First-principles data

r2SCAN+DMFT at 600 K with no U on the anions, paramagnetic, at long wavelengths predicts that AlCo$_{2}$Rh$_{3}$S$_{6}$Se$_{2}$ in R$\bar{3}$m (double counting: following, bands: r2scan, kelvin: 600, wavelength: 633) has a static electronic refractive index (DFT+DMFT) of 3.69. PBEsol+DMFT at 600 K with no U on the anions, paramagnetic, at long wavelengths predicts that DyMnO3 in P63cm has a static electronic refractive index (DFT+DMFT) of 2.37. r2SCAN+DMFT at 600 K with U = 4 eV and no U on the anions, paramagnetic, at long wavelengths predicts that trirutile O$_{6}$Ta$_{2}$V (u: 4.0, double counting: following, bands: r2scan, kelvin: 600, wavelength: 633) has a static electronic refractive index (DFT+DMFT) of 2.35. PBEsol+DMFT at 600 K with no U on the anions, paramagnetic, at long wavelengths predicts that ferric oxide in C2/m (double counting: following, bands: pbesol, kelvin: 600, wavelength: 633) has a static electronic refractive index (DFT+DMFT) of 1.93. In the lab, Fe2O3 (R-3c) shows a refractive index of 3.01 (at 589 nm, 298 K). r2SCAN+DMFT at 600 K with no U on the anions, paramagnetic, at long wavelengths gives copper chromium disulfide in R3m (double counting: following, bands: r2scan, kelvin: 600, wavelength: 633) a static electronic refractive index (DFT+DMFT) of 3.74. r2SCAN+DMFT at 600 K with no U on the anions, paramagnetic, at long wavelengths gives AlCo$_{2}$Rh$_{3}$S$_{8}$ in R$\bar{3}$m (double counting: following, bands: r2scan, kelvin: 600, wavelength: 633) a static electronic refractive index (DFT+DMFT) of 3.66. r2SCAN+DMFT at 600 K with no U on the anions, paramagnetic, at long wavelengths predicts that Mn$_{2}$NiO$_{6}$Pb in R$\bar{3}$ (double counting: following, bands: r2scan, kelvin: 600, wavelength: 633) has a static electronic refractive index (DFT+DMFT) of 2.42. r2SCAN+DMFT at 600 K with no U on the anions, paramagnetic, at long wavelengths predicts that BiNi2ScO6 in R3 (double counting: following, bands: r2scan, kelvin: 600, wavelength: 633) has a static electronic refractive index (DFT+DMFT) of 2.50. r2SCAN+DMFT at 600 K with no U on the anions, paramagnetic, at long wavelengths gives ZnCo3Te4 in P-43m (double counting: following, bands: r2scan, kelvin: 600, wavelength: 633) a static electronic refractive index (DFT+DMFT) of 2.51. r2SCAN+DMFT at 600 K with no U on the anions, paramagnetic, at long wavelengths gives O$_{8}$TiV$_{6}$ in I$\bar{4}$2m (double counting: following, bands: r2scan, kelvin: 600, wavelength: 633) a static electronic refractive index (DFT+DMFT) of 2.25. PBEsol+DMFT at 600 K with U = 5.2 eV and no U on the anions, paramagnetic, at long wavelengths predicts that FeO$_{3}$Rh in R3c (u: 5.2, double counting: following, bands: pbesol, kelvin: 600, wavelength: 633) has a static electronic refractive index (DFT+DMFT) of 3.24. r2SCAN+DMFT at 600 K with no U on the anions, paramagnetic, at long wavelengths predicts that CrNi$_{2}$O$_{6}$V in R3 (double counting: following, bands: r2scan, kelvin: 600, wavelength: 633) has a static electronic refractive index (DFT+DMFT) of 2.51. r2SCAN+DMFT at 600 K with no U on the anions and a fixed double counting, paramagnetic, at long wavelengths gives nickel manganite in P4$_{1}$22 (double counting: fixed, bands: r2scan, kelvin: 600, wavelength: 633) a static electronic refractive index (DFT+DMFT) of 3.09. r2SCAN+DMFT at 600 K with no U on the anions, paramagnetic, at long wavelengths predicts that CrCuPbS$_{3}$ in Cmcm (double counting: following, bands: r2scan, kelvin: 600, wavelength: 633) has a static electronic refractive index (DFT+DMFT) of 3.96. r2SCAN+DMFT at 600 K with no U on the anions, paramagnetic, at long wavelengths predicts that double perovskite bismuth nickel manganese oxide in P2$_{1}$/c (double counting: following, bands: r2scan, kelvin: 600, wavelength: 633) has a static electronic refractive index (DFT+DMFT) of 2.78. r2SCAN+DMFT at 600 K with no U on the anions, paramagnetic, at long wavelengths gives BiMnNiO$_{6}$Tl in Pc (double counting: following, bands: r2scan, kelvin: 600, wavelength: 633) a static electronic refractive index (DFT+DMFT) of 2.95. r2SCAN+DMFT at 600 K with no U on the anions, paramagnetic, at long wavelengths gives HgNiMn2O6 in Cmcm a static electronic refractive index (DFT+DMFT) of 2.45. r2SCAN+DMFT at 600 K with no U on the anions, paramagnetic, at long wavelengths gives B1 Mo1 O3 in R-3c (double counting: following, bands: r2scan, kelvin: 600, wavelength: 633) a static electronic refractive index (DFT+DMFT) of 2.07. PBEsol+DMFT at 600 K with no U on the anions, paramagnetic, at long wavelengths gives hausmannite (manganese(II,III) oxide) (double counting: following, bands: pbesol, kelvin: 600, wavelength: 633) a static electronic refractive index (DFT+DMFT) of 2.18. Measurements on Mn3O4 (tetragonal, I41/amd) find a refractive index of 2.46 (293 K). r2SCAN+DMFT at 600 K with no U on the anions, paramagnetic, at long wavelengths gives Cr$_{3}$O$_{6}$V in R3 (double counting: following, bands: r2scan, kelvin: 600, wavelength: 633) a static electronic refractive index (DFT+DMFT) of 2.69. r2SCAN+DMFT at 600 K with no U on the anions, paramagnetic, at long wavelengths gives NbO$_{8}$TaTi$_{2}$ in P1 (double counting: following, bands: r2scan, kelvin: 600, wavelength: 633) a static electronic refractive index (DFT+DMFT) of 2.55. r2SCAN+DMFT at 600 K with no U on the anions, paramagnetic, at long wavelengths predicts that Ca$_{2}$O$_{4}$V in Pbam has a static electronic refractive index (DFT+DMFT) of 2.18. PBEsol+DMFT at 600 K with no U on the anions, paramagnetic, at long wavelengths predicts that MnO$_{6}$Pb$_{2}$Ti in I4mm (double counting: following, bands: pbesol, kelvin: 600, wavelength: 633) has a static electronic refractive index (DFT+DMFT) of 3.01. r2SCAN+DMFT at 600 K with no U on the anions, paramagnetic, at long wavelengths predicts that Cu$_{2}$NiO$_{4}$Ti in P2/c has a static electronic refractive index (DFT+DMFT) of 2.61.